Computed values

[transition-state theory on rev-vdW-DF2//r2SCAN+rVV10] amorphous SiO2 with 4.1 Si-CH3 per nm², etch step (*O)2Si(CH3)2 + H2O(g) → (*O)Si(CH3)2(OH) + *OH (H2O breaking the Si-O back bond), at the Si that starts bonded to O at 1.64, O at 1.65, C at 1.84 and C at 1.85 Å, whose 1.64 Å bond breaks, 1.45 nm² cell (remark: r2SCAN+rVV10 missed its lab check on barriers; a higher saddle may lie on the way; may include the release of crowding strain; one patch of a glass that a learned potential made; one site of one small amorphous model): decadic logarithm of the barrier-crossing frequency per vacant site in s⁻¹ from the gas at 1 Torr and 25 °C = -15.1, decadic logarithm of the barrier-crossing frequency per vacant site in s⁻¹ from the gas at 1 Torr and 250 °C = -7.7, decadic logarithm of the barrier-crossing frequency per vacant site in s⁻¹ from the gas at 1 Torr and 600 °C = -3.6, base-10 logarithm of the first-order rate constant in s⁻¹ for reaction of the adsorbed reactant at 25 °C = -11.5, base-10 logarithm of the first-order rate constant in s⁻¹ for reaction of the adsorbed reactant at 250 °C = -1.7, base-10 logarithm of the first-order rate constant in s⁻¹ for reaction of the adsorbed reactant at 600 °C = 3.5
[transition-state theory on rev-vdW-DF2//r2SCAN+rVV10] Si(100)-(2×1):H with one H on each dimer atom, etch step (*Si)2(*SiH)SiCl + HCl(g) → (*Si)(*SiH)SiCl2 + *SiH (HCl breaking the Si-Si back bond), in-plane supercell area: 1.18 nm2 (remark: r2SCAN+rVV10 missed its lab check on barriers; other bonds change too): common logarithm of the reaction frequency per free site in s⁻¹ at 25 °C, gas supplied at 1 Torr = -17.8, common logarithm of the reaction frequency per free site in s⁻¹ at 250 °C, gas supplied at 1 Torr = -8.9, common logarithm of the reaction frequency per free site in s⁻¹ at 600 °C, gas supplied at 1 Torr = -4.1, log10 of the first-order rate constant in s⁻¹ for reaction of the adsorbed reactant at 25 °C = -11.2, log10 of the first-order rate constant in s⁻¹ for reaction of the adsorbed reactant at 250 °C = -1.3
[transition-state theory on RPBE//r2SCAN+rVV10] otherwise hydrogen-covered silicon (001)-(2×1) surface, reaction SbH3(g) → SbH2* + H* (dissociative adsorption; SbH2 goes to the Ge atom and H to the Si atom) at the two atoms of one dimer (bare Si and bare Ge), 2.36 nm² simulation cell (remark: r2SCAN+rVV10 missed its lab check on barriers): log10 of the number of barrier crossings per second per free site from the gas at 1 Torr, 400 °C = 1.4, log10 of the number of barrier crossings per second per free site from the gas at 1 Torr, 600 °C = 1.5, log10 of the number of barrier crossings per second per free site from the gas at 1 Torr, 800 °C = 1.7, log10 of the number of barrier crossings per second per free site from the gas at 1 Torr, 1000 °C = 1.8, log₁₀ of the first-order rate constant for reaction from the adsorbed state, in s⁻¹, at 400 °C = 10.1, log₁₀ of the first-order rate constant for reaction from the adsorbed state, in s⁻¹, at 600 °C = 10.6